When a neutral Ga-on-Te antisite defect in ordered GaTe0.25Se0.75 [P3m1] (supercell of 32 atoms) is calculated with PBE+D3(BJ), the average displacement of first-nearest-neighbor atoms away from the defect site is -0.166 Å and the max. displacement of host atoms is 0.207 Å.